First-principles data

ωB97M-V/SMD//B3LYP-D4 with no outer waters gives the aqueous species Sn(HPO₄)(OH)₃(H₂O)₂⁻ (octahedral, singlet, ligand bound by 1 phosphoryl O, protonated at phosphoryl O; ligand, in any protonation state: phosphate) a Sn charge in Knizia's intrinsic atomic orbital scheme of 1.96 e, an intrinsic atomic orbital (IAO) charge of the HPO₄ ligand of -1.42 e, a mean partial charge per coordinated hydroxide in the intrinsic atomic orbital basis of -0.58 e, an average net charge per water ligand from IAO population analysis of 0.10 e and a highest IAO charge on any H atom of 0.432 e.